Simulation summary

Sc2GaN3 (I4/mmm) (on the lattice of Sc2AlN3) was studied in GGA-PBEsol, where its average nearest-neighbor distance equals 2.125 Å and its ⟨d⟩ from the Ga site to its 6 NNs equals 2.170 Å.

rock salt SrSe (-1.2% biaxial strain in the (001) plane) was studied in PET-OMat-S (machine-learned potential), where its lattice thermal conductivity at room temperature, averaged over x, y and z equals 13.60 W m-1 K-1, its lattice contribution to the thermal conductivity normal to the c axis at room temperature equals 14.65 W m-1 K-1, its κph ∥ c at room temperature equals 11.50 W m-1 K-1 and its average lattice thermal conductivity of the isotopically pure crystal at room temperature equals 14.43 W m-1 K-1.

Ag (at 5 GPa) was studied in r2SCAN meta-GGA, where its electron-phonon resistivity at 300 K equals 1 micro-ohm cm. As measured, Ag (Fm-3m) at ambient pressure has a resistivity of 1.59 μΩ cm (DC).

CaCuO2 (P4/mmm) (at 5 GPa) was studied in GGA-PBEsol, where its cell volume per atom equals 11 Å3/atom.

Mo2SbP (P-6m2) was studied in PET-MAD-S 1.6 (machine-learned potential), where its lowest Γ-point phonon frequency excluding acoustic modes (imaginary reported as negative) equals 163.9 cm-1.

Rb2HgO2 (I4/mmm) was studied in GGA-PBEsol (remark: doubtful), where its lattice thermal conductivity at room temperature, averaged over x, y and z equals 1.831 W m-1 K-1, its κph ∥ c at room temperature equals 2.476 W m-1 K-1 and its average lattice thermal conductivity of the isotopically pure crystal at room temperature equals 1.838 W m-1 K-1.

Within GGA-PBE, GaInN2 (P-4m2) is found to have a formation energy per atom of -0.1 eV atom⁻¹.

Within MACE-MPA-0 (machine-learned potential), BeCdSSe (P3m1) (-0.75% biaxial strain in the (0001) plane) is found to have a cell volume per atom of 21 Å3/atom.